Calculated properties

Calculations on Zr substituting for Ga at an intrinsic stacking fault (ISF) on (111) in cubic gallium monophosphide [No. 216] (net charge +1, measured from its energy in the bulk on whichever side of the polar fault is lower in energy) with HSE06 on r2SCAN geometries (VASP) (remark: not checked against measurements; uncertain by about 0.005 eV from the potential step across the fault) yield a site energy ΔE in a hexagonal (h) stacking environment, 0.4 Å from the centre of the planar defect towards the cation-terminated face of -0.138 eV and a segregation energy E_seg (negative if favourable) in locally hexagonal stacking, 2.8 Å from the fault centre on the anion-face side of -0.073 eV. With HSE06+rVV10 on r2SCAN+rVV10 geometries, we obtain for one Mo atom on free-standing monolayer 1H-WS2 with a vacancy of one W and three of its S neighbours (cut from the upper face) (where it lands from above, in a periodic sheet of 77 atoms) an E_HOMO vs. vacuum level on the side with the atom of -5.81 eV and a LUMO energy relative to the vacuum level on the atom's side of -4.77 eV. Calculations on C_i in alpha-aluminum(III) oxide [No. 167] (charge +3, spin 1/2, about C1 symmetry, nucleus: O with 1 C at 1.37 Å and 3 Al at 1.95 to 2.24 Å, 1.37 Å from the atom with the most spin) with HSE06 hybrid DFT (remark: a lower, rearranged state exists) yield a p-orbital spin population in the atom's PAW sphere of 0.051 electrons. Calculations on an isolated pair of neutral Be and Ta atoms (lowest electronic state found, the interaction energy over the bare nuclei's repulsion) with scalar-relativistic r2SCAN (remark: not checked against measurements; lacks spin-orbit coupling, which matters here) yield a screening function at an interatomic distance of 0.7 Å of 0.0261, a screening function at an interatomic distance of 0.8 Å of 0.0181, a screening function at an interatomic distance of 0.9 Å of 0.0125, a screening function at an interatomic distance of 1 Å of 0.00852, a screening function at an interatomic distance of 1.1 Å of 0.00587 and a screening function at an interatomic distance of 1.2 Å of 0.00411. Calculations on adsorbed TiBr4 on bare Mo(110) (adsorbed without dissociation, 0.89/nm²) with vdW-DF2 (remark: the same calculation in r2SCAN+rVV10 missed its lab check; partly dissociated, with a bond stretched by over 18%; at best metastable, as a reacted form is lower in r2SCAN+rVV10) yield a binding energy to the surface (negative if bound) of -2.69 eV. Calculations on an ordered monolayer of the thiol C2H6S (R-SH → RS* + ½ H2, R = ethyl) on adsorbate-free Ni(111) surface (molecules packed at 3.85 per nm², 1 to a cell) with optB88-vdW on rev-vdW-DF2 geometries (remark: not checked against measurements; uncertain by about 0.2 μB) yield an adsorption-induced change in the spin magnetic moment of the ferromagnetic slab of -0.4 μB per molecule. Calculations on CH2CH2CH2C* → CHCH2CH2C* + H* on Ir(211) with rev-vdW-DF2 (remark: this method missed its lab check) yield an activation energy from the adsorbed reactant of 0.24 eV. Calculations on gaseous HfCpF3 (name: (cyclopentadienyl)trifluorohafnium) with r2SCAN-D4//ωB97X-D3(BJ) (remark: not checked against measurements; the ion is at best metastable) yield a vertical detachment energy (VDE) of the anion of 1.31 eV. Calculations on a 5-layer stack of WS2 in AbA BcB AbA BcB CbC stacking (anion positions in capital letters, lowest atomic plane first) with DFT-LDA (remark: not checked against measurements) yield an in-plane lattice constant held at the single-layer value of 3.131 Å, a dipole potential step (upper vacuum relative to lower vacuum) of -79.8 mV and a P_2D (out of plane, positive upward) of -0.707 pC/m. With B3LYP-D4/C-PCM, we obtain for the second transition state in the aqueous cleavage of the Ga-O bond of Ga(OH)2(H2O)-OGa(OH)2(H2O) (a cluster model of Ga2O3) by NH3 (3 further explicit waters, etchant at 1 mol/L, a path on which the metal first binds the new group; at this point: Ga-O breaks) a r(Ga–O_leaving) of 2.860 Å and an imaginary frequency (absolute value) of 92 cm^-1. Calculations on tetragonal (P42/nmc) ZrO2 with Er on 6.25% of the cation sites and compensating vacancies on 1.56% of the O sites (stress-free, one quasi-random Zr30Er2O63 cell) with DFT-LDA (remark: not checked against measurements) yield a ⟨ε_∞⟩ of 5.52. Calculations on the second intermediate in the aqueous cleavage of the Si-N bond of Si(NHSiH3)(NH2)2-NHSiH3 (a cluster model of silicon nitride) by water (helped by H3PO4) (3 further explicit waters, etchant at 1 mol/L, associative path; at this point: adduct) with B3LYP-D4/C-PCM yield a r(Si–N_leaving) of 1.713 Å, a length of the new Si-O bond of 1.873 Å and an angle θ between the newly formed bond and the bond to the leaving group (LG) of 92 deg. Calculations on the reaction SiH2Cl* → SiH2* + Cl* (decomposition of an adsorbed fragment; the group's Cl moves to a surface Si atom that is three or more bonds from its site, and its Si atom bonds to a surface Si atom that is two bonds from its site) at the two atoms of one dimer (Si-SiH2Cl and Si-Cl) on otherwise clean Si(001)-2×1 with one Ge atom occupying the closest equivalent top site that is not bonded to the site (in-plane supercell area 2.36 nm²) with transition-state theory on HSE06-D3(BJ)//r2SCAN+rVV10 (remark: r2SCAN+rVV10 missed its lab check on barriers; the path was followed in a higher electronic state) yield a log₁₀ of the first-order rate constant for barrier crossing at 400 °C, in s⁻¹ of 6.4, a log₁₀ of the first-order rate constant for barrier crossing at 600 °C, in s⁻¹ of 7.7, a log₁₀ of the first-order rate constant for barrier crossing at 800 °C, in s⁻¹ of 8.5 and a log₁₀ of the first-order rate constant for barrier crossing at 1000 °C, in s⁻¹ of 9.1. Calculations on O interstitial in 5:1:6 (In:Ga:Zn) amorphous In-Ga-Zn oxide (charge -2, as an oxide ion, with O bonded to Ga at 1.96 Å, Zn at 2.00 Å, In at 2.17 Å, In at 2.22 Å) with r2SCAN meta-GGA (remark: a learned potential made the glass) yield a highest defect-mode frequency in the harmonic, fixed-host approximation of 568 cm^-1 and a net charge on that O (Bader partitioning) of -1.29 e. Calculations on the gas-phase ion-pair dissociation e⁻ + SiOCl2 → SiOCl⁺ + Cl⁻ + e⁻ with B2GP-PLYP-D3(BJ)//ωB97X-D3(BJ) (remark: not checked against measurements) yield a thermochemical onset at 0 K of 9.99 eV. Calculations on single Al atom on S-deficient freestanding monolayer 1H-TaS2, one S atom removed from the top surface with RPBE on rev-vdW-DF2 geometries (remark: not checked against measurements) yield an E_a for penetration of the sheet from above, from the landing site of 2.98 eV and an E_a for penetration of the sheet from below, from the landing site of 2.70 eV. Calculations on c-C(C)CHCHC(CC)CHCH/Ru(0001) with RPBE//rev-vdW-DF2 (remark: the same calculation in rev-vdW-DF2 missed its lab check) yield an energy of formation from CH4(g) and H2(g) of 12.27 eV. With RPBE//r2SCAN+rVV10, we obtain for the reaction C-H* + Hf(NMe2)4 → C-Hf(NMe2)3* + HNMe2 (ligand exchange on a hydrogen-ended surface) on diamond(111), with one H on each top C atom (in-plane supercell area 0.88 nm²) (remark: not checked against measurements; crowded by its periodic images) a ΔE_ads before reaction (negative if bound) of 0.68 eV. Calculations on gaseous W(CF3)F5 (name: pentafluoro(trifluoromethyl)tungsten) with ωB97X-D3(BJ) yield a zero-point vibrational energy of 0.731 eV. With r2SCAN meta-GGA, we obtain for an O atom (bonded to 1 In, 1 Ga and 1 Zn; 3.68 Å from the defect) at an O vacancy holding two H (charge +2; as one H on metal and a hydroxyl; the missing O was bonded to 2 Ga and 1 Zn; nearest metals Ga at 1.9 Å, Ga at 1.9 Å, Zn at 2.6 Å, In at 3.6 Å and Ga at 3.8 Å) in reduced-density amorphous InGaZnO4 (ρ = 5.24 g cm⁻³) (remark: not checked against measurements; a learned potential made the glass; without the cell's charged background, about 0.2 eV higher per unit of positive charge; with the core hole its sign may differ) a ΔE_B(O 1s, initial state) with respect to the pristine-film O average of 0.28 eV and an initial-state contribution to the O 1s binding energy shift, referenced to the same atom with no defect present of 0.17 eV. With scalar-relativistic r2SCAN, we obtain for an isolated pair of neutral Na and Cl atoms (lowest electronic state found, positive if the Cl end is positive) a permanent dipole moment (PDM) at R = 0.4 Å of -0.24 D, a permanent dipole moment (PDM) at R = 0.45 Å of -0.70 D, a permanent dipole moment (PDM) at R = 0.5 Å of -0.24 D, a permanent dipole moment (PDM) at R = 0.6 Å of -1.07 D, a permanent dipole moment (PDM) at R = 0.7 Å of -1.36 D and a permanent dipole moment (PDM) at R = 0.8 Å of -1.31 D. Calculations on an O vacancy next to 2 N incorporated in place of 2 O near the interface of an amorphous SiO2 film on amorphous InGaZnO4 in model 2 (a-InGaZnO4 side of interface 1, d = 2.3 Å) with TASK (remark: one site in one model; a metastable level in HSE06; the glass itself may hold the carrier; includes a wider rearrangement of the stack; an unsure charge correction; its depth differs with its charge; the same calculation in HSE06 missed its lab check) yield a (+3/+2) charge transition level above the a-InGaZnO4 VBM of 1.64 eV. Calculations on a shorted capacitor of wurtzite AlN (0001) between Ru(0001) electrodes (6 cation planes thick, hcp Ru strained to fit the film, abrupt single-domain model, planes counted from the interface that the polarization points away from) with r2SCAN+rVV10 (remark: not checked against measurements) yield a DOS at the Fermi level in cation layer 1 of 0.0067 per eV per cation, a DOS at the Fermi level in cation layer 2 of 0.00061 per eV per cation, a DOS at the Fermi level in cation layer 3 of 8.6e-05 per eV per cation, a DOS at the Fermi level in cation layer 4 of 0.00036 per eV per cation, a DOS at the Fermi level in cation layer 5 of 0.0035 per eV per cation and a DOS at the Fermi level in cation layer 6 of 0.010 per eV per cation. With ωB97X-D3(BJ), we obtain for gaseous ZrFCl (name: chlorofluorozirconium) a distance between the zirconium and fluorine atoms of 1.914 Å, a distance between the zirconium and chlorine atoms of 2.359 Å and a chlorine–zirconium–fluorine angle of 136 deg.